Ge2BiSb3Te8 (space group Cm) (at a pressure of 3 GPa) was studied in r2SCAN, where its calculated band gap E_g equals 0.00 eV.
Ba2OTe (space group P3m1) (at 1.5 GPa) was studied in PBE, where its a equals 4.570 Å, its cell parameter along the c axis equals 8.417 Å, its calculated density equals 4.562 g/cm^3, its nearest-neighbor distance averaged over all atoms equals 2.763 Å, its minimum first-shell coordination distance d_min of Te equals 3.218 Å and its largest Te–ligand distance in the first coordination shell equals 3.281 Å.